DFT results

crystal & case & functional & remark & quadrupole coupling C_Q of ¹⁷O [MHz] & field-gradient asymmetry η \\
\hline
Ga-Zn-O in the amorphous phase (Ga:Zn at. ratio 1:2) & O atom (bonded to 2 Ga and 1 Zn; 3.99 Å from the defect) at interstitial H (charge -1; as H on metal; nearest metals Zn at 1.6 Å, Zn at 1.8 Å, Ga at 3.2 Å, Ga at 3.4 Å and Zn at 3.5 Å) & r2SCAN & such values missed their lab check; a learned potential made the glass; usually not the lowest form at this charge; includes a lasting rearrangement of the glass & 6.24 & 0.48 \\